Computed values

amorphous Si3N4, surface groups: 4.3 NH2/nm² + 4.3 NH/nm², reaction N-H* + SiMe3Cl → N-SiMe3* + HCl (SiMe3Cl = chlorotrimethylsilane), lateral cell area: 1.16 nm² by HSE06-D3(BJ)//r2SCAN+rVV10 (remark: not checked against measurements; its edge-sharing tetrahedra may be unusually reactive; one patch of a glass that a learned potential made; the slab has a lower form) → energy of the separated products relative to the separated reactants -0.01 eV
m-hafnium oxide, vacancy-assisted diffusion of substitutional S on O sites, path: the lowest for long-range travel within one plane, charge 0 by r2SCAN (remark: not checked against measurements) → activation barrier for hopping 3.03 eV
amorphous InGaZnO4 (a-InGaZnO4), O atom (bonded to 2 In and 2 Ga; 3.44 Å from the defect) at interstitial H (charge -1; as a hydroxyl; nearest metals Zn at 2.2 Å, Zn at 2.3 Å, Ga at 2.4 Å, In at 2.7 Å and In at 3.0 Å) by LAK on r2SCAN geometries (remark: such values missed their lab check; a learned potential made the glass; it may ionize in a larger cell; metals trap two of the electrons, and in HSE06 such forms are almost never as stable as charge +1; includes a lasting rearrangement of the glass) → oxygen-17 quadrupolar coupling C_Q -1.79 MHz
a-In-Zn-O (cation ratio In:Zn = 1:3), Zn atom (bonded to 5 O; 3.76 Å from the defect) at an O vacancy (charge +2; the missing O was bonded to 2 In and 2 Zn; nearest metals In at 1.6 Å, Zn at 2.8 Å, In at 2.8 Å, Zn at 3.2 Å and Zn at 3.2 Å) by r2SCAN (remark: not checked against measurements; a learned potential made the glass; includes a lasting rearrangement of the glass; without the cell's charged background, about 0.2 eV higher per unit of positive charge; with the core hole its sign may differ) → initial-state contribution to the Zn 1s binding energy shift from the average over Zn atoms in the defect-free film 0.50 eV, initial-state contribution to the Zn 1s binding energy shift, referenced to the same atom with no defect present 0.26 eV